When gaseous YPhCl2 (name: dichloro(phenyl)yttrium) is calculated with ωB97M-V without VV10//ωB97X-D3(BJ), the μ_tot is 3.54 D.
We ran r2SCAN meta-GGA on In on Ti's site in TiN (space group Fm-3m) (remark: not checked against measurements) and found that its dissolution energy of In with elemental bulk In and Ti as reference states is 5.99 eV.
When an added F atom (bonded to 3 W at 2.17 to 2.22 Å; 2.3 Å into the monolayer WSe2 from the interface) at a Se vacancy with added 2 F (charge 0; 1.3 Å into the monolayer WSe2 from the interface) in a stack of a-HfO2-coated WSe2 monolayer is calculated with HSE06 on HSE06+D3(BJ) geometries (remark: one small model of the interface), the ground-state intrinsic atomic orbital (IAO) charge on the fluorine atom is -0.45 e.
We ran G0W0@ωB97X-D3(BJ)//ωB97X-D3(BJ) on gaseous Hf(MeCp)(NMe2)3 (name: tris(dimethylamido)(methylcyclopentadienyl)hafnium) (remark: not checked against measurements) and found that its IE of occupied level 19, numbered from the top with degenerate levels merged is 19.4 eV, its IE of occupied level 20, numbered from the top with degenerate levels merged is 21.3 eV, its IE of occupied level 21, numbered from the top with degenerate levels merged is 22.4 eV, its IE of occupied level 22, numbered from the top with degenerate levels merged is 23.8 eV, its IE of occupied level 23, numbered from the top with degenerate levels merged is 26.6 eV and its IE of occupied level 24, numbered from the top with degenerate levels merged is 26.9 eV.
We ran r²SCAN+rVV10//rev-vdW-DF2 on the dissociation of adsorbed Ir(CH2CHCH2)3 into adsorbed Ir(CH2CHCH2)2(CH2CCH2) and H on NH-precovered Ir(111) (5.6 NH per nm²) (1.61 nm² of surface per periodic cell) (remark: the same calculation in rev-vdW-DF2 missed its lab check on clean surfaces' barriers; the layer has a lower arrangement that the search missed; the search may have missed a lower arrangement of the layer; it binds differently on the clean surface) and found that its ΔETS relative to the clean surface (gas-phase reference for both) is 1.22 eV.
We ran LAK on r²SCAN geometries on an O atom (bonded to 1 Ga and 2 Zn; 3.12 Å from the defect) at an O vacancy (charge 0; the missing O was bonded to 2 Ga and 1 Zn; nearest metals Ga at 1.4 Å, Zn at 1.9 Å, Ga at 2.0 Å, Ga at 3.3 Å and Ga at 3.4 Å) in a-Ga-Zn-O (cation ratio Ga:Zn = 1:1) (remark: such values missed their lab check; a learned potential made the glass) and found that its ¹⁷O quadrupole coupling constant (C_Q) is -2.98 MHz.
We ran rev-vdW-DF2//r²SCAN+rVV10 on the reaction Ti(NMe2)4 → Ti(NMe2)3* + NMe2* (dissociative adsorption) on bare InP(110) (1.47 nm² cell) (remark: not checked against measurements) and found that its adsorption energy before reaction (negative if bound) is -1.21 eV, its reaction energy relative to the separated reactants is -0.81 eV and its E(product, best site found) − E(separated reactants) is -0.80 eV.
When substitutional C on the O site next to an O-site vacancy in β-gallium(III) oxide (charge -1, spin 1/2, on the O site with 3 Ga at a mean 1.91 Å and the O site with 4 Ga at a mean 2.01 Å, about Cs symmetry, nucleus: O with 3 Ga at 1.83 to 1.95 Å, 3.53 Å from the atom with the most spin, mean of 2 alike) is calculated with r²SCAN on HSE06 geometries (remark: this charge is never the stable one), the CQ(¹⁷O) is 5.81 MHz and the Voronoi atomic spin population ρ is 0.012 electrons.
We ran ωB97M-V//ωB97X-D3(BJ) on the gas-phase protolysis Ni(CH2CHCH2)Cp + PH3 → Ni(PH2)Cp + CH3CHCH2 (remark: this method missed its lab check on activation energies) and found that its activation enthalpy ΔH‡ at 298 K for the triplet pathway from isolated reactants is 120.9 kJ/mol.
When the TS of the silylation Co(CH2CHCH2)(CO)3(g) + Si2Cl6(g) → Co(SiCl3)(CO)3(g) + SiCl3CH2CHCH2(g) (along the singlet reaction coordinate) is calculated with ωB97X-D3(BJ), the Co-C distance (breaking bond) is 2.20 Å, the Mayer bond order of the breaking Co–C bond is 1.09, the Si–Si distance of the bond being broken is 2.47 Å, the Mayer bond order of the scissile Si–Si bond is 0.70, the Co-Si distance (forming bond) is 2.76 Å and the Mayer bond order (MBO) of the Co–Si bond being formed is 0.22.
When O-doped Si (Fd-3m, 3.9×10²⁰ cm⁻³, 0.781 at.% substitutional O) (periodic array of neutral dopants, at the undoped r2SCAN lattice, a competing form, site symmetry 3m) is calculated with r2SCAN meta-GGA (remark: not checked against measurements), the relative energy with respect to the preferred configuration with site symmetry mm2 is 0.45 eV, the average O nearest-neighbor distance is 2.215 Å, the smallest first-neighbour distance around oxygen is 1.924 Å, the max. O NN distance is 3.087 Å and the off-site displacement of the oxygen atom is 0.73 Å.
We ran PBEsol on rescaled r²SCAN geometries on an isolated [110] wire in vacuum, 0.6 nm in diameter, of cubic hafnium nitride (space group #225) (wire stoichiometry Hf4N4, 8 atoms in the 1D unit cell) (remark: not checked against measurements) and found that its energy per atom relative to the bulk crystal at 0 K is 1.321 eV atom⁻¹ and its (E − E_bulk)/A at 0 K (A the nominal surface area) is 2.82 J m-2.